Calculated properties

C on Ga's site with added H near the interface of Al2O3 on GaN(0001) (interface 1 (Al₂O₃ on Ga-polar GaN(0001)), 3.3 Å into the GaN) was studied in DFT (r2SCAN) (remark: one site in one model; a metastable level in HSE06; the passivant doesn't stay bonded at the defect; the same calculation in HSE06 missed its lab check), where its (+2/+1) charge transition level above the VBM of GaN equals 1.57 eV and its (+1/0) charge transition level above the VBM of GaN equals 1.67 eV. Within transition-state theory on RPBE//r²SCAN+rVV10, the etch step (*Ge)GeCl3 → *GeCl + GeCl2(g) (GeCl2 leaving; once the site has reacted with 2 HCl) on Ge(100)-(2×1), with one H on each dimer atom (1.28 nm² cell) (remark: r2SCAN+rVV10 missed its lab check on barriers) is found to have a log (base 10) of the elementary rate constant for barrier crossing, in 1/s, at a temperature of 25 °C of 3.1, a log (base 10) of the elementary rate constant for barrier crossing, in 1/s, at a temperature of 250 °C of 7.5 and a log (base 10) of the elementary rate constant for barrier crossing, in 1/s, at a temperature of 600 °C of 9.9.